Formula, Space group, Theory, Energy above hull [meV/atom], Cohesive energy [eV/atom], Density [g/cm³]
CdK2Cl3F, Immm, r²SCAN+rVV10, 35, 3.29, 2.95